Computed values

Au$_2$PdLa$_6$ in P2$_1$/c, 197Au nuclear gamma resonance (NGR) spectrum / r²SCAN / Au Mössbauer ΔE$_Q$ 2.42 mm/s / gold electric field gradient (V$_{zz}$) 20.2 ×10²¹ V/m² / η$_Q$(Au) 0.90
PtCoCaGe$_2$ in I-4m2 / r2SCAN with spin–orbit coupling / orbital magnetic moment of cobalt with spins along c 0.046 Bohr magnetons / μ$_{orb}$ of Co (spins ∥ [1 −1 0]) 0.058 Bohr magnetons